DFT results

Crystal, Space group, Theory, Remark, Energy of mixing from BaZn2AlGe and BaHg2AlGe in the Imm2 structure [meV/atom]
AlHgZnBaGe, C2, BLYP, doubtful: it includes the strain energy of another functional's geometry, -22.80
ordered BaZn1.5Hg0.5AlGe, C2, BLYP, doubtful: it includes the strain energy of another functional's geometry, -14.92